Simulation summary

PBEsol predicts that AlCu₂V in Fm3̄m, no. 225 (remark: doubtful: two programs disagree under PBEsol) has a refractive index at 589 nm of 2.854 and an extinction coefficient at 589 nm of 2.137. r²SCAN predicts that AlPt₂V in Fm3̄m, no. 225 has a refractive index at 589 nm of 1.708 and an extinction coefficient at 193 nm of 2.090.